Simulation summary

Crystal; Symmetry; Functional; Result
CsRbNaBP2; C2/m; r2SCAN+rVV10 shifted to the HSE06 gap; "refractive index at 589 nm (along b) 2.08; refractive index at 589 nm (at 9° from c) 2.57; refractive index at 589 nm (nearly perpendicular to the bc plane) 2.64"
InAt; Cmcm; r2SCAN+rVV10 shifted to the HSE06 gap; "refractive index at 589 nm (along a) 4.29; refractive index at 589 nm (along b) 4.42; refractive index at 589 nm (along c) 4.80"
Sr2ScNbO6; C2/m; r2SCAN shifted to the HSE06 gap; "refractive index at 589 nm (along b) 2.10; refractive index at 589 nm (perpendicular to the bc plane) 2.11; refractive index at 589 nm (along c) 2.12"
KNaYF5; C2/c; r2SCAN shifted to the HSE06 gap; "refractive index at 589 nm (along c) 1.36; refractive index at 589 nm (along b) 1.37; refractive index at 589 nm (perpendicular to the bc plane) 1.38"
C26H37ClO6SSi; P1; r2SCAN+rVV10 shifted to the HSE06 gap; "refractive index at 589 nm (at 32° from b) 1.64; refractive index at 589 nm (at 32° from c) 1.70; refractive index at 589 nm (at 57° from a) 1.70"
MnTiS4; P2/m; r2SCAN+rVV10 shifted to the HSE06 gap; "refractive index at 589 nm (along b) 3.38; refractive index at 589 nm (at 48° from c) 3.30; refractive index at 589 nm (at 30° from a) 3.82"
Fr2NiF5; P4/mmm; r2SCAN+U shifted to the HSE06 gap; "refractive index at 589 nm (across c) 1.58; refractive index at 589 nm (along c) 1.54"
NaCaSb; P-62m; r2SCAN+rVV10 shifted to the HSE06 gap; "refractive index at 589 nm (across c) 3.66; refractive index at 589 nm (along c) 4.06"